Computed values

## AlMe2Cl adsorbed on bare Si0.5Ge0.5(100), with buckled dimers (p(2×2)), coverage 0.82 per nm², intact
ωB97M-V//r2SCAN+rVV10 results
remark: the same calculation in r2SCAN+rVV10 missed its lab check; one random arrangement of the alloy; counts from the monomer, though the vapour can be largely dimers; at best metastable, as a reacted form is lower in r2SCAN+rVV10
adsorption energy E_ads (negative = exothermic): -1.92 eV

## NH3 on a-HfO2 with 6.7 F per nm², coverage 0.84 per nm², intact
RPA+rSE@PBEsol//r2SCAN+rVV10 results
remark: not checked against measurements; one small patch, and a learned potential made the glass; the surface is metastable, as it has a lower form; a bond of the surface opens
adsorption energy E_ads (negative = exothermic): -1.53 eV

## F adatom on Mo(321) precovered with 10.8 F atoms per nm², 1.11 nm² cell
rev-vdW-DF2 results
remark: this method missed its lab check on clean surfaces
E_ads (negative if bound): -4.59 eV
shift in adsorption energy vs. the clean surface (positive if weaker): 1.22 eV

## InMe3 adsorbed on a free monolayer of MoS2, with one top S in 16 missing, coverage 0.72 per nm², intact
HSE06-D3//r2SCAN+rVV10 results
remark: not checked against measurements
adsorption energy E_ads (negative = exothermic): -0.91 eV

## Hf(OtBu)4 adsorbed on bare Ru(0001), coverage 0.63 per nm², intact
vdW-DF2 results
remark: the same calculation in r2SCAN+rVV10 missed its lab check
adsorption energy E_ads (negative = exothermic): -1.13 eV

## SF6 adsorbed on a bare CoSi2(111) slab with a Si-Co-Si surface trilayer, coverage 0.91 per nm², intact
vdW-DF2 results
remark: not checked against measurements; at best metastable, as a reacted form is lower in r2SCAN+rVV10
adsorption energy E_ads (negative = exothermic): -0.22 eV

## InCp adsorbed on bare β-Ga2O3(010), coverage 0.73 per nm², intact
rev-vdW-DF2//r2SCAN+rVV10 results
remark: not checked against measurements; partly dissociated, with a bond stretched by over 18%; the surface is metastable, as it has a lower form
adsorption energy E_ads (negative = exothermic): -2.14 eV

## Al(C2H5)2Cl adsorbate on the Al/Ir-terminated IrAl(110) facet
RPBE//rev-vdW-DF2 results
remark: the same calculation in rev-vdW-DF2 missed its lab check
E_ads (negative if bound): -0.77 eV
formation energy taking Al(s), CH4(g), HCl(g) and H2(g) as the reference states: 1.37 eV

## Si2Cl6 on OH-terminated hexagonal La2O3(0001) with 10.0 OH per square nanometre, coverage 0.83 per nm², intact
RPBE-D3//r2SCAN+rVV10 results
remark: not checked against measurements; one of several forms of this termination; the surface is metastable, as it has a lower form; at best metastable, as a reacted form is lower in r2SCAN+rVV10; a bond of the surface opens
adsorption energy E_ads (negative = exothermic): -2.39 eV

## trimethylaluminium on clean GaAs(110), coverage 0.74 per nm², intact
rev-vdW-DF2//r2SCAN+rVV10 results
remark: the same calculation in r2SCAN+rVV10 missed its lab check; counts from the monomer, though the vapour can be largely dimers
adsorption energy E_ads (negative = exothermic): -0.94 eV

## O2 on the (101) face of fluorinated anatase TiO2 with 5.2 terminal F and 5.2 bridging F per nm², coverage 0.86 per nm², intact
RPBE-D3//r2SCAN+rVV10 results
remark: not checked against measurements
adsorption energy E_ads (negative = exothermic): -0.09 eV

## CF on the bare iridium (111) surface, coverage 0.98 per nm², intact
vdW-DF2 results
remark: the same calculation in r2SCAN+rVV10 missed its lab check
adsorption energy E_ads (negative = exothermic): -4.42 eV

## Hf(OiPr)4 adsorbed on Si(100)-(2×1), with one Cl on each dimer atom, coverage 0.42 per nm², intact
rev-vdW-DF2//r2SCAN+rVV10 results
remark: not checked against measurements; counts from the monomer, though the vapour can be largely dimers
adsorption energy E_ads (negative = exothermic): -0.72 eV

## Co(EtCp)2 adsorbed on α-cristobalite SiO2(101) with 4.9 single silanols per nm², coverage 0.61 per nm², intact
r2SCAN+rVV10 results
remark: this method missed its lab check
adsorption energy E_ads (negative = exothermic): -0.89 eV

## ethanethiol (EtSH) on the bare (110) facet of RuAl, coverage 1.00 per nm², intact
vdW-DF2 results
remark: the same calculation in r2SCAN+rVV10 missed its lab check; at best metastable, as a reacted form is lower in r2SCAN+rVV10
adsorption energy E_ads (negative = exothermic): -0.80 eV

## N2 on Si-terminated tetragonal MoSi2(112) with 16.9 preadsorbed Si atoms/nm², 1.24 nm² cell
r2SCAN+rVV10//rev-vdW-DF2 results
remark: the same calculation in rev-vdW-DF2 missed its lab check on clean surfaces; the surface itself rearranges; the layer rearranges into a lower form than its reference; the layer has a lower arrangement that the search missed
E_ads (negative if bound): -0.14 eV
shift in adsorption energy vs. the clean surface (positive if weaker): -0.02 eV

## HfCp(NMe2)3 adsorbed on bare Cu2O(111), coverage 0.81 per nm², intact
r2SCAN+rVV10 results
remark: not checked against measurements; partly dissociated, with a bond stretched by over 18%; distant slab atoms move, so it may depend on the cell's size; the surface is metastable, as it has a lower form
adsorption energy E_ads (negative = exothermic): -3.34 eV

## B2H6 on an initially clean, non-crystalline InGaZnO4 surface, coverage 0.86 per nm², intact
rev-vdW-DF2//r2SCAN+rVV10 results
remark: not checked against measurements; one small patch, and a learned potential made the glass; at best metastable, as a reacted form is lower in r2SCAN+rVV10
adsorption energy E_ads (negative = exothermic): -0.62 eV

## SiH2Cl2 on the bare copper (111) surface, coverage 1.14 per nm², intact
r2SCAN+rVV10 results
remark: this method missed its lab check
adsorption energy E_ads (negative = exothermic): -0.77 eV

## SiH4 adsorbed on the (0001) face of β-Si3N4 carrying 6.0 × 10¹⁴ cm⁻² OH and 6.0 × 10¹⁴ cm⁻² NH, coverage 0.67 per nm², intact
RPA@PBEsol//r2SCAN+rVV10 results
remark: not checked against measurements; the surface is metastable, as it has a lower form
adsorption energy E_ads (negative = exothermic): -0.17 eV

## 1,3-dimethylimidazol-2-ylidene adsorbed on bare W(110), coverage 0.88 per nm², intact
vdW-DF2 results
remark: the same calculation in r2SCAN+rVV10 missed its lab check
adsorption energy E_ads (negative = exothermic): -2.02 eV

## CH4 adsorbed on clean Ge(100)-(2×2), primitive cell, buckled dimers, coverage 0.78 per nm², intact
rev-vdW-DF2//r2SCAN+rVV10 results
remark: the same calculation in r2SCAN+rVV10 missed its lab check
adsorption energy E_ads (negative = exothermic): -0.15 eV

## Si(nPr)Cl3 adsorbed on bare TiN(100), coverage 0.86 per nm², intact
rev-vdW-DF2 results
remark: the same calculation in r2SCAN+rVV10 missed its lab check; at best metastable, as a reacted form is lower in r2SCAN+rVV10; a bond of the surface opens
adsorption energy E_ads (negative = exothermic): -1.64 eV

## O2 adsorbed on Rh(111) precovered with 1.3 acac per nm², 1.57 nm² cell, acac: acetylacetonate
r2SCAN+rVV10//rev-vdW-DF2 results
remark: the same calculation in rev-vdW-DF2 missed its lab check on clean surfaces; the slab's lower magnetic state isn't used
E_ads (negative if bound): -1.79 eV